Simulation summary

cubic IrMoTa₂ (space group Fm3̄m), (110) facet by r2SCAN → work function 4.7 eV
hexagonal Mn₃Pt (space group P6₃/mmc), (101̄1) facet by r2SCAN → work function 4.0 eV
tetragonal Au₄Pd₄Sc (space group I4/mmm), (301) facet by r2SCAN → work function 4.8 eV
Fe3Al2Ge (space group P63/mmc), (10-11) surface by r2SCAN+rVV10 → work function 4.2 eV
tetragonal Ge₂Ir₂Sr (space group I4/mmm), (105) facet by LDA → work function 3.6 eV
monoclinic Fe₇Ni₃ (space group C2/m), (201̄) facet by r2SCAN → work function 4.4 eV
Sc3Bi2Te (space group P-3m1), (10-13) surface by r2SCAN → work function 3.7 eV
TiFe5 (space group F-43m), (210) surface by r2SCAN → work function 3.9 eV
Sc4Ir3Zn (space group I4/mmm), (211) surface by r2SCAN → work function 3.5 eV
cubic KPd₂ (space group Fd3̄m), (311) facet by r2SCAN → work function 3.2 eV
orthorhombic Ga₂Ho₆Tl (space group Immm), (100) facet by r2SCAN → work function 3.1 eV
tetragonal Mo₂Ta (space group I4/mmm), (101) facet by r2SCAN+rVV10 → work function 4.0 eV